Simulation summary

one Cu atom on a free-standing trigonal-prismatic (1H) MoTe2 monolayer missing one Te atom from its upper face / r2SCAN+rVV10 (remark: not checked against measurements; the highest hop lies on one face, not in the crossing) / through-layer migration barrier for an atom landing on the upper face, relative to its landing site: 2.11 eV / through-layer migration barrier for an atom landing on the lower face, relative to its landing site: 0.48 eV
one Li atom on free-standing monolayer h-BN with a single B vacancy, at 2% biaxial tension / HSE06+rVV10 on r2SCAN+rVV10 geometries (remark: not checked against measurements; leaving the opening costs more) / through-plane migration barrier across the sheet from the landing site: 1.38 eV
Hf adatom on substrate-free graphene with a 5/7-ring tilt grain boundary of misorientation 21.8° / rev-vdW-DF2 on r2SCAN+rVV10 geometries (remark: not checked against measurements; assumes that the spin changes freely) / through-plane migration barrier across the sheet from the landing site: 4.24 eV
single Li atom on free-standing ML 1H-MoSe2 with one empty Se column / rev-vdW-DF2 on r2SCAN+rVV10 geometries (remark: not checked against measurements) / through-plane migration barrier across the sheet from the landing site: 3.98 eV
one Al atom on a free-standing trigonal-prismatic (1H) MoTe2 monolayer missing one Te atom from its upper face / RPBE on r2SCAN+rVV10 geometries (remark: not checked against measurements) / through-layer migration barrier for an atom landing on the upper face, relative to its landing site: 3.06 eV / through-layer migration barrier for an atom landing on the lower face, relative to its landing site: 1.26 eV
Pb (single atom) / free-standing pristine 1L 1H-NbS2 / RPBE on rev-vdW-DF2 geometries (remark: not checked against measurements) / through-plane migration barrier across the sheet from the landing site: 5.86 eV
one Co atom on free-standing pristine monolayer 1H-WSe2, at 4% biaxial tension / rev-vdW-DF2 on r2SCAN+rVV10 geometries (remark: not checked against measurements; a trap on the path costs more to leave) / through-plane migration barrier across the sheet from the landing site: 0.32 eV
one Hf atom on free-standing pristine monolayer GaSe / r2SCAN+rVV10 (remark: not checked against measurements; a trap on the path costs more to leave; the highest hop lies on one face, not in the crossing; assumes that the spin changes freely) / through-plane migration barrier across the sheet from the landing site: 0.06 eV
one Ag atom on free-standing monolayer h-BN with a single B vacancy, at 2% biaxial tension / RPBE on r2SCAN+rVV10 geometries (remark: not checked against measurements; assumes that the spin changes freely; leaving the opening costs more) / through-plane migration barrier across the sheet from the landing site: 1.18 eV
single K atom on free-standing ML 1H-NbS2 with one empty S column / r2SCAN+rVV10 on rev-vdW-DF2 geometries (remark: not checked against measurements; noisy, as this method makes the sheet falsely magnetic) / through-plane migration barrier across the sheet from the landing site: 4.16 eV
one Mo atom on free-standing pristine monolayer 1T-PtSe2 / RPBE on r2SCAN+rVV10 geometries (remark: not checked against measurements; a trap on the path costs more to leave) / through-plane migration barrier across the sheet from the landing site: 0.02 eV
isolated hafnium atom on a free-standing hexagonal BN monolayer with a divacancy / r2SCAN+rVV10 (remark: not checked against measurements; leaving the opening costs more) / through-plane migration barrier across the sheet from the landing site: 1.10 eV
one Fe atom on free-standing monolayer 1T-HfSe2 with two Se vacancies, one in each face and as close as they can be / HSE06+rVV10 on r2SCAN+rVV10 geometries (remark: not checked against measurements; the empty opening is metastable; assumes that the spin changes freely) / through-plane migration barrier across the sheet from the landing site: 1.14 eV
one iridium atom on an unsupported, defect-free monolayer of GaS / rev-vdW-DF2 on r2SCAN+rVV10 geometries (remark: not checked against measurements; a trap on the path costs more to leave) / through-plane migration barrier across the sheet from the landing site: 0.41 eV
Fe (single atom) / free-standing pristine 1L 1H-NbS2 / rev-vdW-DF2 (remark: not checked against measurements; assumes that the spin changes freely) / through-plane migration barrier across the sheet from the landing site: 2.32 eV
one Au adatom on free-standing monolayer 1H-MoS2 with one Mo replaced by Re / rev-vdW-DF2 on r2SCAN+rVV10 geometries (remark: not checked against measurements) / through-plane migration barrier across the sheet from the landing site: 5.57 eV
one Mn atom on free-standing pristine monolayer 1H-WS2 / rev-vdW-DF2 on r2SCAN+rVV10 geometries (remark: not checked against measurements; assumes that the spin changes freely) / through-plane migration barrier across the sheet from the landing site: 1.93 eV
one S atom on unsupported defective graphene (single C vacancy) / RPBE-D3(0) on r2SCAN+rVV10 geometries (remark: r2SCAN+rVV10 missed the one such barrier measured; only between two bound sites, not for getting free; partly strain, at r2SCAN+rVV10's lattice constant) / through-sheet diffusion barrier measured from the landing position: 2.78 eV
one Zn atom on a free-standing octahedral (1T) ZrS2 monolayer missing one S atom from the upper face and a nearest S atom from the lower face / HSE06+rVV10 on r2SCAN+rVV10 geometries (remark: not checked against measurements; the empty opening is metastable) / through-plane migration barrier across the sheet from the landing site: 0.86 eV
single Ir adatom on free-standing pristine graphene / RPBE on r2SCAN+rVV10 geometries (remark: not checked against measurements) / through-plane migration barrier across the sheet from the landing site: 6.48 eV
Au adatom on porous free-standing graphene lacking one six-atom ring, the 6 dangling-bond edge atoms each capped by one H / RPBE on r2SCAN+rVV10 geometries (remark: not checked against measurements) / through-plane migration barrier across the sheet from the landing site: 1.65 eV
free-standing defect-free graphene with one Rh adatom, at 2% biaxial tensile strain / r2SCAN+rVV10 (remark: not checked against measurements) / through-plane migration barrier across the sheet from the landing site: 7.99 eV
one Sn atom on free-standing graphene with a four-atom vacancy (one C plus its three nearest neighbours removed) whose 6 rim atoms each carry one H / RPBE on r2SCAN+rVV10 geometries (remark: not checked against measurements) / through-plane migration barrier across the sheet from the landing site: 1.35 eV
one Pd atom on free-standing pristine monolayer 1T-PtS2 / rev-vdW-DF2 on r2SCAN+rVV10 geometries (remark: not checked against measurements) / through-plane migration barrier across the sheet from the landing site: 3.40 eV